substitutional nitrogen impurity (N_O) in amorphous In-Ga-Zn-O of composition In:Ga:Zn = 2:1:2, fourfold O site in the pristine host, with Zn at 1.96 Å and In at 2.10, 2.18 and 2.33 Å by DD-PBE0 (remark: a learned potential made the glass; not checked against measurements, and a related check on crystals missed; a single hole may be bound too weakly; one site in one model; may include the glass's own relaxation; includes a lasting rearrangement of the glass) => effective Hubbard correlation energy U of the defect -0.39 eV
N on O's site in amorphous InGaZnO4 (cooled at 270 K/ps), at an O site originally bonded to Ga at 1.90 Å, Ga at 2.04 Å, In at 2.12 Å, In at 2.30 Å by HISS (remark: a learned potential made the glass; not checked against measurements, and a related check on crystals missed; a single hole may be bound too weakly; one site in one model) => effective Hubbard correlation energy U of the defect -0.52 eV
substitutional carbon on the silicon site in the vicinity of the polar-face 4H-SiC/SiO2 interface, 0.8 Å into the 4H-SiC from interface 1, the Si face, (0001), of 4H-SiC against SiO2, at a site bonded to 3 C + 1 O by r²SCAN (remark: one site in one model; includes a wider rearrangement of the stack; its depth differs with its charge; the same calculation in HSE06 missed its lab check) => defect effective U parameter centered on charge state +1 -0.36 eV, defect effective U parameter centered on charge state 0 2.38 eV
interstitial O in amorphous In-Zn oxide (In:Zn = 5:1), at a site where it rests at charge 0 as a peroxide ion, with O bonded to In at 2.13 Å, In at 2.21 Å, and O bonded to In at 2.14 Å, In at 2.33 Å, In at 2.63 Å by HSE06 (relaxed in HSE06) (remark: a learned potential made the glass; not checked against measurements, and a related check on crystals missed; one site in one model) => effective Hubbard correlation energy U of the defect -1.04 eV
oxygen vacancy (V_O) in the vicinity of the Si4O5N2/Si(001) interface, z = 3.4 Å into a-Si4O5N2 (z = 0 at interface 2), bonding neighbors: 2 Si by TASK (remark: one site in one model; the same calculation in HSE06 missed its lab check) => defect effective U parameter centered on charge state +1 -1.23 eV
substitutional nitrogen impurity (N_O) in amorphous In-Ga-Zn-O of composition In:Ga:Zn = 1:1:2, on the O site with neighbors Zn (1.94 Å), Zn (2.00 Å), In (2.12 Å) and Ga (2.14 Å) in the pristine host by r²SCAN (remark: a learned potential made the glass; not checked against measurements, and a related check on crystals missed; a single hole may be bound too weakly; one site in one model) => effective Hubbard correlation energy U of the defect 0.44 eV
substitutional nitrogen impurity (N_O) in an amorphous oxide of Ga and Zn in the atomic ratio 1:2, fourfold O site in the pristine host, with Ga at 1.92 Å and Zn at 1.96, 1.99 and 2.09 Å by HSE06 (relaxed in HSE06) (remark: a learned potential made the glass; not checked against measurements, and a related check on crystals missed; one site in one model) => effective Hubbard correlation energy U of the defect -0.34 eV
oxygen vacancy (V_O) in the vicinity of the SiO2/Si(111) interface, z = 5.6 Å into a-SiO2 (z = 0 at interface 2), bonding neighbors: 2 Si by r²SCAN (remark: one site in one model; the same calculation in HSE06 missed its lab check) => defect effective U parameter centered on charge state +1 -2.11 eV